Simulation summary

| Compound | Space group | Functional | Remark | Total magnetic moment per atom [μ_B/atom] |
|---|---|---|---|---|
| Pb2S5 | P1, #1 | r²SCAN+rVV10 | - | 0.00 |
| AgInMo2O8 | C2, #5 | DFT-HSE06 | - | 0.00 |
| NiIrO4 | P2/c, #13 | DFT-r2SCAN | the magnetic order is undecided | 0.00 |
| Ta5AuS | F-43m, #216 | DFT-r2SCAN | - | 0.00 |
| Pu2Si3 | Cmcm | DFT-r2SCAN | - | 0.00 |
| LiMoO2 | P-1 | DFT-r2SCAN | - | 0.00 |
| ZrIrSi | Pnma, #62 | DFT (LDA) | - | 0.00 |
| Cs4U3Mo3O20 | P1 | DFT-HSE06 | - | 0.00 |
| VBr3 | P-1, #2 | r²SCAN+U+rVV10 | the magnetic order is undecided | 0.50 |
| BaSe2S | P21 | DFT-r2SCAN | - | 0.00 |
| VSe5 | Cmcm, #63 | r²SCAN+D4 | - | 0.00 |
| ZrNi4In | F-43m, #216 | DFT-r2SCAN | - | 0.04 |
| Sc4GaTe | P4/nmm | r²SCAN+rVV10 | the magnetic order is undecided | 0.06 |
| Pb5Zr4TiO15 | Cm | DFT-r2SCAN | - | 0.00 |
| Li3PS4 | I-42m | DFT-r2SCAN | - | 0.00 |
| La2Pd2O5 | P42/m, #84 | DFT-HSE06 | - | 0.00 |
| PdZnIn | Pnma, #62 | DFT-r2SCAN | - | 0.00 |
| La7Ta3W4O30 | R3 | r²SCAN+rVV10 | - | 0.00 |
| Hg7In32IrSe24 | P1, #1 | r²SCAN+rVV10 | - | 0.00 |
| NaMnAsO4 | Pnma, #62 | r²SCAN+rVV10 | - | 0.00 |
| Sc2Pt5Ga | Cmmm, #65 | DFT-r2SCAN | - | 0.00 |
| ZrNbSb | I4/mmm, #139 | DFT-r2SCAN | - | 0.00 |
| SrRhBi | Pnma, #62 | DFT-r2SCAN | - | 0.00 |
| Nb3Te4Se2 | C2/m, #12 | r²SCAN+rVV10 | - | 0.00 |